| Formula | Symmetry | System | Theory | Remark | Result |
|---|---|---|---|---|---|
| monoclinic YbHO₂ | - | - | r2SCAN meta-GGA | 4f levels left out | theoretical electronic band gap 4.74 eV |
| Hf₂CrN₃ (hafnium chromium nitride) | Immm | neutral B at an interstitial site, 30-atom simulation cell | SOGGA11 | - | DOS within ~0.4 eV of EF 0.344 states/eV per atom; spin polarization near the Fermi level -15.07 %; total magnetic moment per cell 7.392 Bohr magnetons; maximum local spin moment 2.129 Bohr magnetons |
| Au-Cu compound Au₂Cu | - | (001) surface slab, t ≈ 11 Å, outermost Au atoms replaced with Pd | r2SCAN meta-GGA | - | DOS within ~0.2 eV of EF 0.433 states/eV per atom |
| Zn-La-Sn compound ZnLaSn | I4/mmm | - | r2SCAN meta-GGA | - | volume 26.5 A^3/atom |
| AcCd2BiO6 | R3 | Ga substituting for Cd (site 2 of 2), 1 in 6 | r²SCAN+D3(BJ) | - | energy of substitution -1.85 eV |
| Zn₂HgS₂Te | P3m1 | - | r2SCAN meta-GGA | - | cell parameter a 4.077 Å; c-axis lattice parameter 20.39 Å |
| Hf5NbRu4 | P4/mmm | (101) surface, 12.6 Å film | r²SCAN+rVV10 | - | surface energy σ 3.13 J/m2 |
| V-Ru compound V₈Ru | I4/mmm | (101) surface, d_slab = 8.4 Å | r²SCAN+SOC | - | DOS within ~0.2 eV of EF 1.179 states/eV per atom |
| Al₃Ga₃P₅As | P2 | Zn-on-Al substitution (next to 1 As and 3 P), 1/6 substitution | PET-OMAD-S+D3(BJ) (machine-learned potential) | - | energy of substitution 1.17 eV |
| RbPS₃ | Immm | (110) surface, d_slab = 5.4 Å | SevenNet-l3i5+D3(BJ) (machine-learned potential) | - | surface energy σ 0.16 J/m2 |
| MnB4 | - | (010) film, about 11 Å thick, with C for the outermost B | r2SCAN meta-GGA | doubtful | total magnetic moment per atom 0.21 μ_B/atom |
| Sc₈As₄S₃ | C2/m | Ti-on-Sc substitution (next to 2 As and 3 S), 1/16 substitution | GGA-PBEsol | - | DOS within ~0.4 eV of EF 0.429 states/eV per atom |
| Cd₆S₅Te | C2 | - | r2SCAN meta-GGA | - | cell parameter a 13.38 Å; b-axis lattice constant 5.986 Å; c-axis lattice parameter 8.469 Å; ρ 4.965 g/cm^3; mean nearest-neighbour distance 2.568 Å; lattice angle β of the conventional cell 108.4 degrees |
| CuGe₃As₄ | Pmn2₁ | (010) surface, d_slab = 13.3 Å | r²SCAN+D3(BJ)-ATM | doubtful: it includes the strain energy of another functional's geometry | surface energy σ 0.64 J/m2 |
| Mg4RhGa | I4/mcm | neutral Mg vacancy, 24-atom cell, from the pure elements | mBEEF | doubtful: it includes the strain energy of another functional's geometry | ΔEf 1.35 eV |
| Al2Ga3N3As2 | C2 | - | WC | doubtful: it includes the strain energy of another functional's geometry | E_f -0.51 eV per atom |